Computed values

formula & space group & system & theory & remark & result & experiment \\
\hline
Cd$_{6}$Te$_{3}$S$_{2}$Se & Cm, No. 8 & - & PET-OMat-S (machine-learned potential) & - & volume 32 Å3/atom & - \\
Al$_{2}$NiPd$_{3}$Zr$_{2}$ & P3m1, No. 156 & - & MACE-MPA-0 (machine-learned potential) & - & volume 17 Å3/atom & - \\
(110) Ni$_{3}$Co$_{4}$Ru surface & Pmm2, No. 25 & d$_{slab}$ = 4.1 Å & r²SCAN & - & magnetic moment per atom 1.5 Bohr magnetons per atom & - \\
GaTi$_{3}$ & Pmmn, No. 59 & - & LDA & - & calculated bandgap 0.0 eV & - \\
Bi$_{2}$Si$_{2}$O$_{7}$ & C2/m, No. 12 & - & vdW-DF-C09 & - & enthalpy of formation -2.2 eV per atom & - \\
V6WGe & Pm-3 & Mo substituting for W, 1 in 4 & r²SCAN+rVV10 & - & substitution energy E$_{sub}$ 0.0 eV & - \\
SnGaMg$_{5}$ & P4/mmm, No. 123 & gallium-site indium (In$_{\mathrm{Ga}}$), 1 in every 8 substituted & TPSS & doubtful & density of states within about 0.4 eV of the Fermi energy 0.287 states/eV per atom & - \\
(100) BiSr$_{4}$Te$_{2}$Br surface & I4/mmm, No. 139 & d$_{slab}$ = 9.9 Å & HSE & - & E$_{vac}$ − E$_{VBM}$ 3.8 eV & - \\
PtTe & P4$_{2}$/mmc, No. 131 & - & r²SCAN & - & density of states within about 0.2 eV of the Fermi energy 0.090 states/eV per atom & - \\
MnPdO4 & C2/m & sheet, 1 layer & HSE & not the ground state & electron effective mass m* 0.72 m₀ & - \\
(100) NiScSi$_{3}$ surface & Cmmm, No. 65 & d$_{slab}$ = 3.8 Å & r²SCAN & - & calculated bandgap 0.0 eV & - \\
corundum-type vanadium(III) oxide & - & - & r²SCAN-L & - & density of states within about 0.4 eV of the Fermi energy 0.612 states/eV per atom; spin polarisation of the electronic states near the Fermi level 93.38 %; max. atomic spin moment m$_{s}$ 1.882 μB & ordered moment = 1.2 μB (for V) \\